Simulation summary

- 4H-SiC, Mg_Si-Si_C complex, polytype 4H, total charge Q = 0, local symmetry C_3v: RPBE at r²SCAN's lattice mean distance from Mg to 3 C neighbours (for the defect's Mg) 2.022 Å